Simulation summary

## Nb4VCrC2N4 (Cm), -3% biaxial strain in the (100) plane
r²SCAN+SOC results
cell volume per atom: 9.8 A^3/atom

## GaAuCuBO4 (I-4)
r²SCAN results
formation energy: -1.30 eV/atom

## Ga5N3As2 (R3m)
PET-OMat-S (machine-learned potential) results
formation energy: -0.13 eV/atom

## Sn4SSe2Te (C2/m)
r²SCAN0 results
theoretical bandgap energy: 0.22 eV